beta-RbNdMo2O8 / r²SCAN+rVV10 / shear modulus: 16 GPa / Young's modulus: 43 GPa